MgIrP in Pnma, Al substituting for Mg, 1 in 8 | r²SCAN+SOC | electronic density of states near the Fermi level (within about 0.4 eV) 0.296 states/eV per atom
rhombohedral Nb₃Ru₄In in R3̄m | HSE12s | electronic density of states near the Fermi level (within about 0.4 eV) 0.802 states/eV per atom
monoclinic Y₆ZnTe₃S₂ in C2/m, Se dopant on a S site (Se_S), 1 out of 6 | r²SCAN | electronic density of states near the Fermi level (within about 0.4 eV) 0.389 states/eV per atom
monoclinic LaSc₂Rh₉ in C2/m, Co dopant on a Rh site (Co_Rh) (12-fold site), 1 out of 27 | r²SCAN | electronic density of states near the Fermi level (within about 0.4 eV) 0.894 states/eV per atom | spin polarisation near the Fermi level -4.01 % | total spin magnetic moment of the cell 2.228 Bohr magnetons | maximum atom-resolved spin moment 1.819 Bohr magnetons
rhombohedral NiB₄ in R3̄m | AM05 | electronic density of states near the Fermi level (within about 0.4 eV) 0.184 states/eV per atom
monoclinic Hf₂ZrSnSe₈ in P2/m, neutral Se vacancy (V_Se) (site 4 of 4), 24-atom supercell | HSE06+D3(BJ) | electronic density of states near the Fermi level (within about 0.4 eV) 0.276 states/eV per atom
hexagonal TiNbCN in P6̄m2, neutral Nb vacancy (V_Nb) (next to 4 C and 1 N), 36-atom supercell | vdW-DF3-opt1 | electronic density of states near the Fermi level (within about 0.4 eV) 0.394 states/eV per atom
rhombohedral KCd₄As₃ in R3̄m, Se dopant on an As site (Se_As) (8-fold site), 1 out of 12 | MS-PBEl | electronic density of states near the Fermi level (within about 0.4 eV) 0.119 states/eV per atom
hexagonal SrPtGa in P6̄m2, neutral N at an interstitial site (Nᵢ), 24-atom supercell | PBEsol | electronic density of states near the Fermi level (within about 0.4 eV) 0.492 states/eV per atom
hexagonal VMo₃N₄ in P6̄m2, neutral H at an interstitial site (Hᵢ), 32-atom supercell | LDA | electronic density of states near the Fermi level (within about 0.4 eV) 0.391 states/eV per atom
monoclinic Y₃Ag₃Ga₈ in C2/m, Ca dopant on an Y site (Ca_Y) (17-fold site), 1 out of 6 | PBEsol | electronic density of states near the Fermi level (within about 0.4 eV) 0.244 states/eV per atom
CuCoCl3I in P1 | r²SCAN | electronic density of states near the Fermi level (within about 0.4 eV) 0.610 states/eV per atom | spin polarisation near the Fermi level -59.48 % | maximum atom-resolved spin moment 2.605 Bohr magnetons